Q: What does DD-PBE0 on HSE06 geometries give for the vacancy–silicon complex (V_Ga–Si_Ga) in zinc-blende GaP (F-43m) (charge 0, spin 1, about Cs symmetry, nucleus: P with 3 Ga at 2.35 Å, with the most spin, mean of 2 alike) (remark: the isotropic part lacks core polarization)?
A: The isotropic ³¹P hyperfine coupling a is 197 MHz and the axial ³¹P hyperfine coupling b (A∥ = a + 2b) is 91.8 MHz.